Computed values

C8H16N2O3 (space group P-1) was studied in r2SCAN+rVV10, where its shear elastic modulus equals 6.0 GPa, its modulus of elasticity equals 16.0 GPa, its Poisson ratio equals 0.34, its calculated density equals 1.37 g cm⁻³, its hydrostatic bulk modulus equals 14.9 GPa and its universal elastic anisotropy (AU) equals 4.2.
C5H10N3O4P (space group P-1) was studied in r2SCAN+rVV10, where its shear elastic modulus equals 6.7 GPa, its modulus of elasticity equals 17.9 GPa, its Poisson ratio equals 0.34, its calculated density equals 1.69 g cm⁻³, its hydrostatic bulk modulus equals 17.1 GPa and its universal elastic anisotropy (AU) equals 4.3.
Within r2SCAN, Ti5Ga2C3 (space group R-3m) is found to have a shear elastic modulus of 129 GPa, a modulus of elasticity of 306 GPa, a Poisson ratio of 0.19, a calculated density of 5.32 g cm⁻³, a hydrostatic bulk modulus of 162 GPa and a universal elastic anisotropy (AU) of 0.04.
Within r2SCAN, Sc4Sn3 (space group I-43d) is found to have a shear elastic modulus of 42.7 GPa, a modulus of elasticity of 107 GPa, a Poisson ratio of 0.26, a calculated density of 5.32 g cm⁻³, a hydrostatic bulk modulus of 74.0 GPa and a universal elastic anisotropy (AU) of 0.24.
Within r2SCAN+U, Mg14ZnCoO16 (space group Pmmm) is found to have a shear elastic modulus of 127 GPa, a modulus of elasticity of 304 GPa, a Poisson ratio of 0.20, a calculated density of 4.00 g cm⁻³, a hydrostatic bulk modulus of 170 GPa and a universal elastic anisotropy (AU) of 0.16.
Within r2SCAN, γ-brass Co2Zn11 is found to have a shear elastic modulus of 55.2 GPa, a modulus of elasticity of 143 GPa, a Poisson ratio of 0.29, a calculated density of 8.06 g cm⁻³, a hydrostatic bulk modulus of 114 GPa and a universal elastic anisotropy (AU) of 0.43.
Within r2SCAN, Sm2Ta2O7Cl2 (space group C2/m) is found to have a shear elastic modulus of 63.7 GPa, a modulus of elasticity of 166 GPa, a Poisson ratio of 0.31, a calculated density of 7.48 g cm⁻³, a hydrostatic bulk modulus of 135 GPa and a universal elastic anisotropy (AU) of 0.88.
Within r2SCAN+rVV10, Am2OCl8 (space group Immm) is found to have a shear elastic modulus of 5.4 GPa, a modulus of elasticity of 14.2 GPa, a Poisson ratio of 0.33, a calculated density of 3.93 g cm⁻³, a hydrostatic bulk modulus of 9.5 GPa and a universal elastic anisotropy (AU) of 13.